DFT results

formula	space group	functional	remark	calculated optical band gap (G0W0-BSE) [eV]
Ca2 O8 Pt3	R-3m	G0W0 with the Bethe-Salpeter equation (from r2SCAN)	estimated for the indirect exciton, with the direct one at 2.30 eV	2.17